Computed values

formula & space group & theory & remark & formation enthalpy [eV per atom] \\
\hline
NaCuO2 & Cmc21 & PBE+D3 & doubtful: it includes the strain energy of another functional's geometry & -0.96 \\